| compound | space group | method | result |
|---|---|---|---|
| Sr2Ga7Si | #115 | r²SCAN | unscreened plasma energy of the conduction electrons 5.30 eV; smallest eigenvalue of the unscreened plasma frequency tensor 1.81 eV; ħω of the lowest plasmon 13.11 eV; solar energy absorption of an opaque layer 37 %; visible light transmission (VLT) through a 10 nm film 17 %; width of the hyperbolic frequency range 0.05 eV |
| Tl3Re2OCl10 | #139 | r2SCAN+rVV10 | electron DOS mass mde 3.6 mₑ; NC (300 K) 1.7e+20 cm^-3; splitting between the lowest CB and the next like-spin CB 0.71 eV; hole effective mass 3.7 mₑ; hole DOS mass mdh 4.5 mₑ; valence-band effective DOS at room temperature 2.4e+20 cm^-3 |
| WMnFe | #74 | r²SCAN | net magnetization 0.00 μB/atom |
| Nb3Fe8Ir | #156 | r²SCAN | theoretical bandgap energy 0.00 eV |
| Ca3TeSe2 | Immm | r2SCAN+rVV10 shifted to the HSE06 gap | theoretical energy difference ΔE (absorption onset minus band gap) 0.70 eV; optical absorption edge at 10 μm⁻¹ (direct transitions only) 3.75 eV; direct optical absorption coefficient α at λ = 589 nm 0.00 per μm; theoretical maximum power conversion efficiency of a 0.5 μm thick solar cell from direct absorption 2.4 % |
| In3CrS6 | #146 | r²SCAN | ⟨q_Bader⟩(In) 1.45 e; ⟨q_Bader⟩(Cr) 1.44 e; ⟨q_Bader⟩(S) -0.96 e |
| Na2Ga2SiS6 | #43 | r²SCAN | Ga quadrupolar coupling constant CQ (absolute value) 14.6 MHz; highest Ga NQR frequency 7.98 MHz; principal component of the electric field gradient at the silicon site -0.65 ×10²¹ V/m²; ηQ(Si) 0.08 |
| K3PdF6 | #14 | r²SCAN | net magnetization 0.10 μB/atom |
| Na3Mg2SbO6 | #12 | r²SCAN | electron effective mass in a direction tilted 6 degrees from the perpendicular to the ab plane 0.46 mₑ; electron effective mass perpendicular to that direction 0.40 mₑ |
| copper gallium oxide | #33 | r²SCAN | ⟨q_Bader⟩(Cu) 0.69 e; ⟨q_Bader⟩(Ga) 1.91 e; ⟨q_Bader⟩(O) -1.30 e |
| Ti12SnBi3 | Pmmm | r²SCAN | magnetisation μ0M 0.43 T; spin polarization at the Fermi level -17 % |
| Li2AgBi3Se6 | #12 | r²SCAN | electron DOS mass mde 0.26 mₑ; NC (300 K) 3.3e+18 cm^-3; energy difference between the first and second conduction bands 0.59 eV; hole effective mass 0.43 mₑ; hole DOS mass mdh 1.6 mₑ; valence-band effective DOS at room temperature 5.3e+19 cm^-3 |
| C10H8Cl2MnN2 | #50 | r2SCAN+rVV10 | bulk/shear modulus ratio 3.02; longitudinal speed of sound 4.53 km/s; transverse elastic wave velocity vt 2.17 km/s; average sound velocity 2.44 km/s; Debye temp. 328 K; κph,min 1.0 W/m-K |
| elpasolite Rb2KScF6 | Fm-3m | r²SCAN | elastic stiffness constant C11 89.8 GPa; elastic stiffness constant C12 14.3 GPa; elastic stiffness constant C44 8.6 GPa |
| Ti2Ta4Si3C3 | #15 | r²SCAN | ΔEf -0.69 eV per atom |
| Y2Ag3SbSe6 | #12 | r²SCAN | E_hull 39 meV per atom; cohesive energy 3.88 eV per atom; volumetric mass density 6.31 g cm⁻³; DFT+SOC formation energy -0.993 eV per atom |
| SrScZn17 | #160 | r²SCAN | (ρλ)_max (worst transport axis) 24.3 ×10⁻¹⁶ Ω m² |
| WTeSe | #187 | r2SCAN+rVV10 shifted to the HSE06 gap | ordinary index no at 589 nm (E ⊥ c) 4.47; index of refraction for c-polarized light (589 nm) 3.64 |
| ammonium metaarsenite | #14 | HSE | theoretical minimum direct band gap 5.16 eV; theoretical energy gap including spin-orbit interaction 4.89 eV |
| BaCuCm2O5 | #127 | r2SCAN+U | Cu quadrupolar coupling constant CQ (absolute value) 5.20 MHz; highest Cu NQR frequency 2.72 MHz |
| Ba2PdBi3 | #25 | r2SCAN+rVV10 | elastic stiffness constant C44 1.9 GPa; elastic stiffness constant C55 12.4 GPa; elastic stiffness constant C66 18.0 GPa |
| Li4CoH6 | #128 | r²SCAN | Drude plasma energy ħΩ_p 2.83 eV; rms band velocity at the Fermi level 6.19 ×10⁵ m/s; product of resistivity and mean free path 38.1 ×10⁻¹⁶ Ω m² |
| Ba2AuGa4Al3 | P-4m2 | r²SCAN | V/N 22.7 Å³ per atom |
| CuIn3As2Se2 | P-4m2 | r2SCAN+rVV10 | elastic shear modulus 25.2 GPa; Young's modulus of elasticity 66.5 GPa; Poisson's ratio (μ) 0.32; volumetric mass density 5.68 g cm⁻³; bulk modulus B 61.8 GPa; universal anisotropic index 0.85 |
| Ag2HgSI2 | Cmc21 | r2SCAN+rVV10 | electron DOS mass mde 0.27 mₑ; NC (300 K) 3.6e+18 cm^-3; energy difference between the first and second conduction bands 1.00 eV; hole effective mass 1.7 mₑ; hole DOS mass mdh 2.1 mₑ; valence-band effective DOS at room temperature 7.7e+19 cm^-3 |
| Mg2Pt9Sb | #123 | r²SCAN | color coordinate L* 84; CIELAB a* (+ red, − green) -1; b* (CIELAB color) 3; C* 3 |
| RbSr(BH4)3 | Pna21 | r²SCAN | ⟨q_Bader⟩(Rb) 0.89 e; ⟨q_Bader⟩(Sr) 1.63 e; ⟨q_Bader⟩(B) 1.78 e; ⟨q_Bader⟩(H) -0.66 e |
| Rb2Fe4O7 | #162 | r2SCAN+U | V/N 12.8 Å³ per atom |
| SrAuAs2 | #63 | r²SCAN | color coordinate L* 71; CIELAB a* (+ red, − green) 8; b* (CIELAB color) 7; C* 11 |
| CsCdUTe3 | #63 | r2SCAN+rVV10 | magnitude of the spin contribution to the uranium magnetic moment in the presence of SOC 2.72 Bohr magnetons; total spin moment M_spin with spin–orbit coupling (SOC) 2.89 μB per formula unit |
| C4H4CdCl2N6 | #15 | r2SCAN+rVV10 | elastic shear modulus 7.5 GPa; Young's modulus of elasticity 19.9 GPa; Poisson's ratio (μ) 0.32; volumetric mass density 2.41 g cm⁻³; bulk modulus B 15.8 GPa; universal anisotropic index 1.8 |
| RbPbAs | #156 | r2SCAN+rVV10 shifted to the HSE06 gap | theoretical energy difference ΔE (absorption onset minus band gap) 0.20 eV; optical absorption edge at 10 μm⁻¹ (direct transitions only) 1.54 eV; direct optical absorption coefficient α at λ = 589 nm 21 per μm; theoretical maximum power conversion efficiency of a 0.5 μm thick solar cell from direct absorption 18.3 % |